Simulation summary

Formula  Functional  Valence band discontinuity ΔEv (positive if higher in LiRhO₂) [eV]  Conduction band discontinuity ΔEc (positive if higher in LiRhO₂) [eV]
film of rhombohedral LiRhO₂(101̄4) on cubic NbFeSb(110), coincidence cell 2  r2SCAN+rVV10 with HSE06 band edges  -0.899  1.23